triclinic LuSc$_5$Se$_4$Te$_4$ (space group P$\bar{1}$)
functional: MACE-MPA-0 (machine-learned potential)
G$_H$: 29.40 GPa
Hill Young's modulus E$_H$: 71.13 GPa
polycrystalline Poisson's ratio ν (Hill average): 0.210
polycrystalline longitudinal sound velocity: 3.827 km/s
transverse acoustic velocity v$_T$ in polycrystalline form: 2.320 km/s
Debye characteristic temperature from elastic data: 255.6 K